Computed values

We ran r2SCAN on Cu$_3$Ca$_3$As$_2$Sb (space group P-62m, hexagonal) and found that its lattice parameter a is 6.932 Å, its length of lattice vector c is 4.287 Å, its density is 5.422 g/cm³, its average nearest-neighbor distance is 2.768 Å and its average bond length from As to its 9 closest atoms is 2.859 Å.